DFT results

Calculations on a neutral Rb vacancy in Rb2TeO4 (space group I4/mmm) (35-atom cell) with PBEsol yield a theoretical widest gap near the Fermi level of 1.197 eV and a theoretical gap between filled and empty levels of 0.000 eV.